{"compound": "Ti₃AlC₄", "space_group": "Pm3̄m, No. 221", "system": "dilute solid solution of copper", "method": "r2SCAN", "remark": "it replaces C; with a chemical potential of 0.0 eV for the replaced atom", "heat of solution from its element [eV]": 1.15}
{"compound": "MnP-type NiGe", "system": "dilute solid solution of aluminum", "method": "r2SCAN", "remark": "it replaces Ge; with a chemical potential of -0.23 eV for the replaced atom", "heat of solution from its element [eV]": -0.68}
{"compound": "FeAl₆", "space_group": "Cmcm, No. 63", "system": "dilute solid solution of tin", "method": "r2SCAN", "remark": "it replaces Al; with a chemical potential of 0.0 eV for the replaced atom", "heat of solution from its element [eV]": 1.26}
{"compound": "TiV₃N₄", "space_group": "Pm3̄m, No. 221", "system": "dilute solid solution of copper", "method": "r2SCAN", "remark": "it replaces V; with a chemical potential of -1.68 eV for the replaced atom", "heat of solution from its element [eV]": 1.79}
{"compound": "Zr3Ge", "space_group": "P42/n", "system": "dilute In solute", "method": "r2SCAN", "remark": "it replaces Ge; with a chemical potential of -2.42 eV for the replaced atom", "heat of solution from its element [eV]": -0.43}
{"compound": "Ni4GeSi3", "space_group": "P21/m", "system": "dilute Ca solute", "method": "r2SCAN", "remark": "it replaces Si; with a chemical potential of -0.31 eV for the replaced atom", "heat of solution from its element [eV]": 0.83}
{"compound": "Zr2Fe3Si", "space_group": "P63/mmc", "system": "dilute As solute", "method": "r2SCAN", "remark": "it replaces Si; with a chemical potential of -1.6 eV for the replaced atom", "heat of solution from its element [eV]": -1.53}
{"compound": "Y₅Ru₂", "space_group": "C2/c, No. 15", "system": "dilute solid solution of selenium", "method": "r2SCAN", "remark": "it replaces Ru; with a chemical potential of -0.91 eV for the replaced atom", "heat of solution from its element [eV]": -3.47}
{"compound": "Y₂BiO₂", "space_group": "I4/mmm, No. 139", "system": "dilute solid solution of copper", "method": "r2SCAN", "remark": "it replaces Bi; with a chemical potential of -0.93 eV for the replaced atom", "heat of solution from its element [eV]": 1.26}
{"compound": "orthorhombic WB", "system": "dilute C atom occupying a B lattice site (CB)", "method": "r2SCAN", "remark": "with a chemical potential of -0.66 eV for the replaced atom", "heat of solution from its element [eV]": 2.38}
{"compound": "ε-Cu3Sn", "space_group": "Pmmn", "system": "dilute S solute", "method": "r2SCAN", "remark": "it replaces Sn; with a chemical potential of 0.0 eV for the replaced atom", "heat of solution from its element [eV]": 0.67}
{"compound": "Cu₂ZnGeTe₄", "space_group": "I4̄2m, No. 121", "system": "dilute solid solution of arsenic", "method": "r2SCAN+rVV10", "remark": "it replaces Te; with a chemical potential of -0.14 eV for the replaced atom", "heat of solution from its element [eV]": 0.34}
{"compound": "Nb₅N₆", "space_group": "P6₃/mcm, No. 193", "system": "dilute Mg atom occupying a Nb lattice site (MgNb)", "method": "r2SCAN", "remark": "with a chemical potential of -1.92 eV for the replaced atom", "heat of solution from its element [eV]": -2.63}
{"compound": "TaGe₂", "space_group": "P6₂22, No. 180", "system": "dilute solid solution of vanadium", "method": "r2SCAN", "remark": "it replaces Ta; with a chemical potential of -0.67 eV for the replaced atom", "heat of solution from its element [eV]": -0.35}
{"compound": "Eu₂Mn₅Al₁₂", "space_group": "R3̄m, No. 166", "system": "dilute solid solution of scandium", "method": "r2SCAN", "remark": "it replaces Eu; with a chemical potential of -1.01 eV for the replaced atom", "heat of solution from its element [eV]": -0.67}
{"compound": "B2 HfRh", "system": "dilute solid solution of copper", "method": "r2SCAN", "remark": "it replaces Rh; with a chemical potential of -1.53 eV for the replaced atom", "heat of solution from its element [eV]": -0.12}
{"compound": "MoN", "space_group": "P6₃/mmc, No. 194", "system": "dilute solid solution of tin", "method": "r2SCAN", "remark": "it replaces Mo; with a chemical potential of 0.0 eV for the replaced atom", "heat of solution from its element [eV]": 3.80}
{"compound": "RuIr3O8", "space_group": "Immm", "system": "dilute Cu solute", "method": "r2SCAN", "remark": "it replaces Ru; with a chemical potential of -1.47 eV for the replaced atom", "heat of solution from its element [eV]": 0.31}
{"compound": "YNi₄As₂", "space_group": "P4₂/mnm, No. 136", "system": "dilute solid solution of zirconium", "method": "r2SCAN", "remark": "it replaces Y; with a chemical potential of -2.67 eV for the replaced atom", "heat of solution from its element [eV]": -2.11}
{"compound": "Nb₅Te₄", "space_group": "I4/m, No. 87", "system": "dilute solid solution of zinc", "method": "r2SCAN", "remark": "it replaces Te; with a chemical potential of -1.03 eV for the replaced atom", "heat of solution from its element [eV]": 0.42}
{"compound": "cubic TiAl₃", "system": "dilute solid solution of tellurium", "method": "r2SCAN", "remark": "it replaces Ti; with a chemical potential of -1.63 eV for the replaced atom", "heat of solution from its element [eV]": 2.33}
{"compound": "beta-Sn", "space_group": "I41/amd", "system": "dilute Zr solute", "method": "r2SCAN", "remark": "it replaces Sn", "heat of solution from its element [eV]": 0.25, "change of volume [Å³ per solute atom]": -2.3}
{"compound": "Zr₅Te₄", "space_group": "I4/m, No. 87", "system": "dilute solid solution of aluminum", "method": "r2SCAN", "remark": "it replaces Te; with a chemical potential of -2.06 eV for the replaced atom", "heat of solution from its element [eV]": 0.66}
{"compound": "TaFe2", "space_group": "P63/mmc", "system": "dilute In solute", "method": "r2SCAN", "remark": "it replaces Ta; with a chemical potential of -0.25 eV for the replaced atom", "heat of solution from its element [eV]": 0.21}
{"compound": "BaMg₂Ge₂", "space_group": "I4/mmm, No. 139", "system": "dilute solid solution of gallium", "method": "r2SCAN", "remark": "it replaces Ge; with a chemical potential of -0.59 eV for the replaced atom", "heat of solution from its element [eV]": -0.25}
{"compound": "alpha-Bi", "system": "dilute solid solution of silver", "method": "r2SCAN+rVV10", "remark": "it replaces Bi", "heat of solution from its element [eV]": 1.19, "heat of solution at saturation [eV]": 1.19, "change of volume [Å³ per solute atom]": -21.2}
{"compound": "Pd₃S", "space_group": "Cmcm, No. 63", "system": "dilute solid solution of manganese", "method": "r2SCAN", "remark": "it replaces Pd; with a chemical potential of -0.06 eV for the replaced atom", "heat of solution from its element [eV]": -0.82}
{"compound": "TiSi", "space_group": "Cmcm, No. 63", "system": "dilute solid solution of magnesium", "method": "r2SCAN", "remark": "it replaces Ti; with a chemical potential of -1.52 eV for the replaced atom", "heat of solution from its element [eV]": 0.74}
{"compound": "CePd₂Si₂", "space_group": "I4/mmm, No. 139", "system": "dilute solid solution of arsenic", "method": "r2SCAN", "remark": "it replaces Si; with a chemical potential of -1.08 eV for the replaced atom", "heat of solution from its element [eV]": -1.35}
{"compound": "Y₅Sn₃", "space_group": "P6₃/mcm, No. 193", "system": "dilute solid solution of aluminum", "method": "r2SCAN", "remark": "it replaces Sn; with a chemical potential of -2.31 eV for the replaced atom", "heat of solution from its element [eV]": -1.04}
{"compound": "Ir", "system": "dilute solid solution of zinc", "method": "r2SCAN", "remark": "it replaces Ir", "heat of solution from its element [eV]": -0.21, "heat of solution at saturation [eV]": 0.28, "change of volume [Å³ per solute atom]": -0.6, "strongest binding with a neighbouring vacancy [eV]": -0.12}
{"compound": "TiBi₂", "space_group": "Fddd, No. 70", "system": "dilute solid solution of copper", "method": "r2SCAN", "remark": "it replaces Ti; with a chemical potential of -0.48 eV for the replaced atom", "heat of solution from its element [eV]": 1.10}